crystal	theory	remark	thermochemical threshold energy at 0 K [eV]
dissociative (e,2e) reaction of gas-phase Rh(OAc)3 leading to neutral Rh(OAc)2 and structurally rearranged OAc⁺	B2GP-PLYP-D3(BJ)//ωB97X-D3(BJ)	not checked against measurements	10.65